HgBe<sub>2</sub>SSe<sub>2</sub> (space group Cmc2<sub>1</sub>) / M05 / theoretical smallest direct gap 3.974 eV
KAlSi (space group P-6m2) / HSE06 / theoretical band gap 0.61 eV
AlCd<sub>2</sub>AgSe<sub>4</sub> (space group I-42m) / r²SCAN+D3(BJ) / energy of formation -0.72 eV per atom
NaScGeBr3Cl3 (space group P1) / LAK (remark: doubtful: it includes the strain energy of another functional's geometry) / energy of formation -1.75 eV per atom